HSE06 gives Mg in place of Al, Ga or In at the interface of In0.5Al0.5As on In0.5Ga0.5As(001) (1.44×10¹⁴ per cm²) a dopant energy at the interface relative to that in bulk In$_{0.5}$Ga$_{0.5}$As of 0.03 eV, a dopant energy at the interface relative to that in bulk In$_{0.5}$Al$_{0.5}$As of -0.11 eV and a partitioning energy (bulk In$_{0.5}$Al$_{0.5}$As minus bulk In$_{0.5}$Ga$_{0.5}$As) of 0.14 eV.
r2SCAN predicts that B segregated at the SiO$_2$/Si(111) interface on the Si site, graded interface model (1.95×10¹⁴ per cm²) (remark: a nearly equal site gives another shift; an idealized interface; this method failed its lab check) has an interface segregation energy E$_{seg}$ with respect to bulk Si of -0.12 eV.
r2SCAN predicts that Si replacing Al, Ga or In at the interface of In$_{0.5}$Al$_{0.5}$As grown on (001) In$_{0.5}$Ga$_{0.5}$As (1.44×10¹⁴ per cm²) has a dopant energy at the interface relative to that in bulk In$_{0.5}$Ga$_{0.5}$As of 0.03 eV, a dopant energy at the interface relative to that in bulk In$_{0.5}$Al$_{0.5}$As of -0.23 eV and a partitioning energy (bulk In$_{0.5}$Al$_{0.5}$As minus bulk In$_{0.5}$Ga$_{0.5}$As) of 0.27 eV.
r2SCAN predicts that O substituting for C at the TiC(111)/4H-SiC(0001) interface (0.76×10¹⁴ per cm²) (remark: an idealized interface; this method failed its lab check on Si and Ge) has an energy change on moving the dopant from bulk 4H-SiC to the interface of -4.58 eV, a dopant energy at the interface relative to that in bulk TiC of 0.62 eV and a change in electron barrier height upon doping of 0.00 eV.
r2SCAN predicts that N_Si at the Sc$_3$Si$_5$(11$\bar{2}$0)/Si(001) interface (1.12×10¹⁴ per cm²) (remark: another sort of site lies lower; an idealized interface; this method failed its lab check) has an interface segregation energy E$_{seg}$ with respect to bulk Si of -1.82 eV, a dopant energy at the interface relative to that in bulk Sc$_3$Si$_5$ of -0.20 eV, a partition energy in Sc$_3$Si$_5$ relative to Si of -1.62 eV and a change in electron barrier height upon doping of 0.06 eV.
r2SCAN predicts that Sb in place of Si at the interface of MoSi2(110) on Si(111) (1.95×10¹⁴ per cm²) (remark: the contact is strongly strained; an idealized interface; this method failed its lab check) has an interface segregation energy E$_{seg}$ with respect to bulk Si of -0.88 eV, a dopant energy at the interface relative to that in bulk MoSi$_2$ of -2.47 eV and a partition energy in MoSi$_2$ relative to Si of 1.59 eV.
r2SCAN predicts that Sb_Si substitutional defect at the Si(111)/C49-TiSi$_2$(131) interface (1.3×10¹⁴ per cm²) (remark: the reference site may not be converged; an idealized interface; this method failed its lab check) has an interface segregation energy E$_{seg}$ with respect to bulk Si of -1.19 eV, a segregation energy E$_{seg}$ referenced to C49-TiSi$_2$ bulk (negative = favors interface) of -1.75 eV and a redistribution energy of the dopant from bulk Si into bulk C49-TiSi$_2$ of 0.55 eV.
HSE06 predicts that the Si$_{0.5}$Ge$_{0.5}$/Si(110) heterojunction with P on an interfacial Ge or Si site (1.19×10¹⁴ per cm²) (remark: the alloy is an ordered stand-in) has an interface segregation energy E$_{seg}$ with respect to bulk Si of 0.00 eV, a dopant energy at the interface relative to that in bulk Si$_{0.5}$Ge$_{0.5}$ of -0.01 eV and a partition energy in Si$_{0.5}$Ge$_{0.5}$ relative to Si of 0.01 eV.
r2SCAN predicts that TiN(111)//GaN(10$\bar{1}$0) interface, Mg on Ga site (0.76×10¹⁴ per cm²) (remark: the reference site may not be converged; an idealized interface; this method failed its lab check on Si and Ge) has a dopant energy at the interface relative to that in bulk GaN of -1.19 eV.
r2SCAN gives Sn_Si at the Ti$_5$Si$_3$(10$\bar{1}$1)/Si(001) interface (0.56×10¹⁴ per cm²) (remark: another sort of site lies lower; the contact is strongly strained; an idealized interface; this method failed its lab check) an interface segregation energy E$_{seg}$ with respect to bulk Si of -0.37 eV and a dopant energy at the interface relative to that in bulk Ti$_5$Si$_3$ of -1.37 eV.
r2SCAN gives In replacing Al or Ga at the interface of Al$_{0.5}$Ga$_{0.5}$As grown on GaAs(001) (1.56×10¹⁴ per cm²) a dopant energy at the interface relative to that in bulk GaAs of -0.05 eV, a dopant energy at the interface relative to that in bulk Al$_{0.5}$Ga$_{0.5}$As of 0.02 eV, a partitioning energy (bulk Al$_{0.5}$Ga$_{0.5}$As minus bulk GaAs) of -0.07 eV and a band offset shift (Al$_{0.5}$Ga$_{0.5}$As − GaAs) of 0.00 eV.
HSE06 predicts that In in place of Ge or Si at the interface of Si0.5Ge0.5 on Si(111) (1.95×10¹⁴ per cm²) (remark: the alloy is an ordered stand-in) has an interface segregation energy E$_{seg}$ with respect to bulk Si of -0.28 eV, a dopant energy at the interface relative to that in bulk Si$_{0.5}$Ge$_{0.5}$ of 0.02 eV and a partition energy in Si$_{0.5}$Ge$_{0.5}$ relative to Si of -0.31 eV.